Calculated properties

When KBaCu4O4 (space group I-4m2) is calculated with PBEsol, the formation energy is -1.1 eV/atom.